formula	symmetry	case	functional	remark	result
TiMoN	I4$_1$md, #109	(001) plane strained biaxially by +1.6%	LDA	-	electronic density of states near the Fermi level (within about 0.2 eV) 0.830 states/eV per atom
orthorhombic nickel monogermanide	-	shear strain of +3% between the [001] and [100] directions	PBEsol	-	electronic density of states near the Fermi level (within about 0.2 eV) 0.301 states/eV per atom; E(ε) − E(0) 4.400 meV atom⁻¹; tangential stress 3.531 GPa
W$_4$CoNi	R$\bar{3}$m, #166	-	PBE	-	electronic density of states near the Fermi level (within about 0.2 eV) 1.046 states/eV per atom; near-E$_F$ spin polarization -5.22 %; highest spin moment of any atom 0.694 μ_B
Co$_3$NiC$_2$	Pm, #6	(001) plane strained biaxially by +2.4%	SCAN	-	electronic density of states near the Fermi level (within about 0.2 eV) 0.586 states/eV per atom
RhNi2	P-3m1	-	r²SCAN	-	electronic density of states near the Fermi level (within about 0.2 eV) 1.053 states/eV per atom; average v$_F$ 3.677 10⁵ m/s; near-E$_F$ spin polarization -64.14 %; highest spin moment of any atom 0.879 μ_B
Mo$_2$CoS$_4$	C2/m, #12	(010) in-plane biaxial strain of +2%, no out-of-plane cell relaxation	PBE	-	electronic density of states near the Fermi level (within about 0.2 eV) 0.505 states/eV per atom; E(ε) − E(0) 10.08 meV atom⁻¹; average of the two in-plane principal stresses (tension taken as positive) 5.026 GPa
CoAgCu	P3m1, #156	-	PBEsol	not the ground state	electronic density of states near the Fermi level (within about 0.2 eV) 0.864 states/eV per atom; near-E$_F$ spin polarization -63.63 %; highest spin moment of any atom 1.611 μ_B
CdSnSe$_2$	P4mm, #99	keeping the CdSnS$_2$ lattice	PBE	-	electronic density of states near the Fermi level (within about 0.2 eV) 0.305 states/eV per atom; average v$_F$ 3.983 10⁵ m/s
FeNiB	Ima2	+2.4% uniaxial strain along [010], other dimensions held	PBEsol	-	electronic density of states near the Fermi level (within about 0.2 eV) 0.806 states/eV per atom; near-E$_F$ spin polarization -36.36 %; highest spin moment of any atom 1.929 μ_B; uniaxial stress (tension positive) 9.110 GPa
Ta$_2$NbSe$_2$Te$_4$	Cm, #8	uniaxially strained by -0.75% along [001]	PBE+D3(BJ)	-	electronic density of states near the Fermi level (within about 0.2 eV) 0.350 states/eV per atom; E(ε) − E(0) 0.415 meV atom⁻¹; uniaxial stress (tension positive) -0.578 GPa
AuAg$_7$InGa	Pm, #6	keeping the AuAg$_7$InSn lattice	LDA	-	electronic density of states near the Fermi level (within about 0.2 eV) 0.316 states/eV per atom
TiCoNiSi$_6$	P3m1, #156	-	LDA	-	electronic density of states near the Fermi level (within about 0.2 eV) 0.272 states/eV per atom
Sr2RuNbO6	I4/m	-4.5% biaxial strain in the (001) plane	optB88-vdW	-	electronic density of states near the Fermi level (within about 0.2 eV) 0.317 states/eV per atom; near-E$_F$ spin polarization -73.93 %; highest spin moment of any atom 0.673 μ_B
RuCo	R-3m	-	TPSS	not the ground state	electronic density of states near the Fermi level (within about 0.2 eV) 1.291 states/eV per atom; average v$_F$ 4.306 10⁵ m/s; near-E$_F$ spin polarization -15.67 %; highest spin moment of any atom 1.014 μ_B
CuIn$_2$	Amm2, #38	external pressure of 1 GPa	PBE	-	electronic density of states near the Fermi level (within about 0.2 eV) 0.392 states/eV per atom
rocksalt zirconium(IV) carbide	Fm$\bar{3}$m, #225	-	WC	-	electronic density of states near the Fermi level (within about 0.2 eV) 0.153 states/eV per atom; average v$_F$ 5.630 10⁵ m/s
Co$_2$ZrSi$_6$	P$\bar{3}$m1, #164	(11$\bar{2}$0) plane strained biaxially by +2%	PBEsol	-	electronic density of states near the Fermi level (within about 0.2 eV) 0.300 states/eV per atom; E(ε) − E(0) 9.291 meV atom⁻¹; average of the two in-plane principal stresses (tension taken as positive) 5.010 GPa
NbNF	Pmn2$_1$, #31	-	LDA	-	electronic density of states near the Fermi level (within about 0.2 eV) 0.396 states/eV per atom
ordered ZrGa$_{1.5}$Al$_{1.5}$	I$\bar{4}$m2, #119	(001) plane strained biaxially by -1.6%	PBEsol	-	electronic density of states near the Fermi level (within about 0.2 eV) 0.233 states/eV per atom; E(ε) − E(0) 7.308 meV atom⁻¹; average of the two in-plane principal stresses (tension taken as positive) -4.413 GPa
molybdenum monoarsenide	I4$_1$md, #109	(001) plane strained biaxially by -0.5%	PBEsol	-	electronic density of states near the Fermi level (within about 0.2 eV) 0.711 states/eV per atom; average v$_F$ 3.353 10⁵ m/s; E(ε) − E(0) 0.863 meV atom⁻¹; average of the two in-plane principal stresses (tension taken as positive) -1.658 GPa
TaNbC	P3m1, #156	-	PBEsol	-	electronic density of states near the Fermi level (within about 0.2 eV) 0.308 states/eV per atom; average v$_F$ 3.436 10⁵ m/s; direction-averaged Drude plasma frequency 3.004 eV; Drude plasma frequency for light polarized in the basal plane 2.908 eV; (ρλ)_avg over directions 26.79 10⁻¹⁶ Ω m²; basal-plane ρλ 28.26 10⁻¹⁶ Ω m²
PtNiAl$_2$	P4/mmm, #123	shear strain of +2.25% between the [010] and [001] directions	r²SCAN	-	electronic density of states near the Fermi level (within about 0.2 eV) 0.363 states/eV per atom; average v$_F$ 7.919 10⁵ m/s; E(ε) − E(0) 2.257 meV atom⁻¹; tangential stress 2.468 GPa
Hf2V	P-6m2	-	PBEsol	-	electronic density of states near the Fermi level (within about 0.2 eV) 1.029 states/eV per atom; average v$_F$ 2.739 10⁵ m/s
ScB$_3$N$_4$	Pmm2, #25	-	PBE+D3(BJ)	-	electronic density of states near the Fermi level (within about 0.2 eV) 0.119 states/eV per atom
MoReS$_4$	-	freestanding sheet	optB88-vdW	-	electronic density of states near the Fermi level (within about 0.2 eV) 0.582 states/eV per atom
Ag$_2$I$_3$	R$\bar{3}$c, #167	-	LAK	-	electronic density of states near the Fermi level (within about 0.2 eV) 0.987 states/eV per atom
ordered Ta$_{0.5}$Nb$_{0.5}$NiAl$_2$	Cm, #8	external pressure of 7.5 GPa	WC	-	electronic density of states near the Fermi level (within about 0.2 eV) 0.747 states/eV per atom
WC-type molybdenum monophosphide	-	shear strain of +3.38% between the [1$\bar{1}$00] and [11$\bar{2}$0] directions	revPBE	-	electronic density of states near the Fermi level (within about 0.2 eV) 0.414 states/eV per atom; average v$_F$ 5.910 10⁵ m/s; E(ε) − E(0) 5.455 meV atom⁻¹; tangential stress 3.483 GPa
TaTi$_3$Si$_4$	Pmmm, #47	(100) plane strained biaxially by -1.2%	LDA	-	electronic density of states near the Fermi level (within about 0.2 eV) 0.572 states/eV per atom; E(ε) − E(0) 3.044 meV atom⁻¹; average of the two in-plane principal stresses (tension taken as positive) -2.679 GPa
ordered Ta$_{0.5}$Nb$_{0.5}$O$_2$	Cmmm, #65	external pressure of 20 GPa	PBEsol	-	electronic density of states near the Fermi level (within about 0.2 eV) 0.422 states/eV per atom
HfZr$_3$CN$_3$	Amm2, #38	-3.6% uniaxial deformation along [001], cell otherwise fixed	r²SCAN	-	electronic density of states near the Fermi level (within about 0.2 eV) 0.249 states/eV per atom; E(ε) − E(0) 31.61 meV atom⁻¹; uniaxial stress (tension positive) -24.84 GPa
Li3Pb	Fm-3m	-	PBE	-	electronic density of states near the Fermi level (within about 0.2 eV) 0.329 states/eV per atom; average v$_F$ 8.206 10⁵ m/s